DFT results

DFT (r2SCAN) gives the magnesium zirconium nitride MgZrN2 (space group I4_1/amd, tetragonal) a bulk modulus of 198 GPa.